DFT results

When cubic Bi2Rb [Fd-3m, no. 227] is calculated with LDA, the volume is 34 Å³ per atom.